Ni3Pt3Ti4 (space group No. 12), superlattice with 2/2 periodicity by HSE06 => enthalpy of formation -0.7 eV atom⁻¹
ordered TaMo1.5W1.5 (space group No. 47), superlattice with 1/1 periodicity by PET-OMAD-S (machine-learned potential) => enthalpy of formation -0.1 eV atom⁻¹
Nb2Mo5W5 (space group P2/m), 1 + 1 superlattice by HSE06 => enthalpy of formation -0.1 eV atom⁻¹
ordered ZrIn0.5Ga0.5 (space group No. 65) by MACE-MPA-0 (machine-learned potential) => enthalpy of formation -0.4 eV atom⁻¹
Ba2Ge4InPt2Sn (space group No. 99), superlattice with 2/2 periodicity by PET-MAD-S 1.6 (machine-learned potential) => enthalpy of formation -0.7 eV atom⁻¹
Au2CdSc4Tl (space group No. 123), superlattice with 1/1 periodicity by HSE06 => enthalpy of formation -0.6 eV atom⁻¹
Cu6LiPd (space group No. 123), superlattice with 1/1 periodicity by LDA (remark: doubtful: it includes the strain energy of another functional's geometry) => enthalpy of formation -0.1 eV atom⁻¹
RuO2 (space group P42/mnm) by PBEsol => enthalpy of formation -1.1 eV atom⁻¹; vs measured: formation enthalpy -305 kJ/mol (tetragonal, 298 K)
W2CoIr (space group Pmma), 2 + 2 superlattice by LDA (remark: doubtful: it includes the strain energy of another functional's geometry) => enthalpy of formation -0.1 eV atom⁻¹
As4BaIn4Sr3 (space group No. 107) by HSE06 => enthalpy of formation -0.8 eV atom⁻¹
Au6CuIn2Pd (space group No. 156), superlattice with 1/1 periodicity by optB86b-vdW (remark: doubtful: it includes the strain energy of another functional's geometry) => enthalpy of formation 0.0 eV atom⁻¹
CaRhGeN (space group P4/nmm) by PBEsol => enthalpy of formation -0.8 eV atom⁻¹
AuCoCuSn (space group No. 47) by SevenNet-0 (machine-learned potential) => enthalpy of formation 0.1 eV atom⁻¹
BiCoGaInLa (space group No. 47), superlattice with 1/1 periodicity by LDA => enthalpy of formation -0.5 eV atom⁻¹
ordered ZnS0.5Te0.5 (space group No. 122) by PBEsol => enthalpy of formation -0.6 eV atom⁻¹
CuNaS3Zr (space group No. 63) by PET-OMAD-S (machine-learned potential) => enthalpy of formation -1.3 eV atom⁻¹